First-principles data

| compound | space group | system | method | remark | result |
|---|---|---|---|---|---|
| Ag₈Al₃ | C2/m | neutral Al-on-Ag antisite defect (Al_Ag) (site 3 of 4), 33 atoms/cell | HSE06 | - | electronic DOS in a window of about ±0.4 eV centered on the Fermi energy 0.224 states/eV per atom |
| WPd₆In | P4/mmm | neutral W vacancy defect (Vac_W), 32 atoms/cell | vdW-DF3-opt2 | - | electronic DOS in a window of about ±0.4 eV centered on the Fermi energy 0.460 states/eV per atom |
| Ga₃Al₂P₂Sb₃ | R3m | - | r2SCAN | - | electronic DOS in a window of about ±0.4 eV centered on the Fermi energy 0.034 states/eV per atom |
| Pd₃Sb₂ | Ibam | neutral native Pd interstitial (Pdᵢ), 30 atoms/cell | r2SCAN | - | electronic DOS in a window of about ±0.4 eV centered on the Fermi energy 0.382 states/eV per atom |
| Sr₆Zn₅Al | Cmmm | Ba dopant on a Sr site (Ba_Sr) (8-fold site), 16.7% Ba-doped | r2SCAN | - | electronic DOS in a window of about ±0.4 eV centered on the Fermi energy 0.677 states/eV per atom |
| Ca₂RhIn₈ | P4/mmm | - | r²SCAN+D3(BJ)-ATM | - | electronic DOS in a window of about ±0.4 eV centered on the Fermi energy 0.382 states/eV per atom |
| MgZr₃ | Pmmn | neutral Mg vacancy defect (Vac_Mg), 32 atoms/cell | PBEsol | - | electronic DOS in a window of about ±0.4 eV centered on the Fermi energy 1.137 states/eV per atom |
| CrCo₃ | P4/mmm | - | r2SCAN | - | electronic DOS in a window of about ±0.4 eV centered on the Fermi energy 0.908 states/eV per atom; degree of spin polarisation around E_F -24.92 %; largest local magnetic moment (spin contribution) 1.931 μB |
| La6Ag3Au | Amm2 | - | r²SCAN+D3(BJ)-ATM | - | electronic DOS in a window of about ±0.4 eV centered on the Fermi energy 1.038 states/eV per atom; enthalpy of mixing ΔH_mix from the I4/mmm end members La₃Au₂ and La₃Ag₂ -1.771 meV atom⁻¹ |
| ScNi₂Ga | Fm-3m | Hf dopant on a Sc site (Hf_Sc), substitution level 1/8 | PBEsol | - | electronic DOS in a window of about ±0.4 eV centered on the Fermi energy 0.643 states/eV per atom |
| Zr₅Te₆ | P-3m1 | Nb dopant on a Zr site (Nb_Zr) (site 1 of 4), substitution level 1/15 | HISS | - | electronic DOS in a window of about ±0.4 eV centered on the Fermi energy 0.411 states/eV per atom |
| LaPt₄Zn₆ | P-6m2 | - | optB88-vdW | - | electronic DOS in a window of about ±0.4 eV centered on the Fermi energy 0.358 states/eV per atom |
| HfZr₂O | Pnna | neutral native Zr interstitial (Zrᵢ), 32 atoms/cell | HISS | - | electronic DOS in a window of about ±0.4 eV centered on the Fermi energy 0.384 states/eV per atom |
| Rh₂ZnSn₄ | R-3m | Cu dopant on a Zn site (Cu_Zn), substitution level 1/4 | AM05 | - | electronic DOS in a window of about ±0.4 eV centered on the Fermi energy 0.434 states/eV per atom |
| NpAl4 | C2/c | - | r2SCAN | not the ground state | electronic DOS in a window of about ±0.4 eV centered on the Fermi energy 0.520 states/eV per atom; degree of spin polarisation around E_F 26.69 %; largest local magnetic moment (spin contribution) 3.710 μB |
| AgCu4Al3 | P3m1 | Au substituting for Cu (next to 6 Al and 6 Cu), 6.25% Au | GAM | - | electronic DOS in a window of about ±0.4 eV centered on the Fermi energy 0.285 states/eV per atom |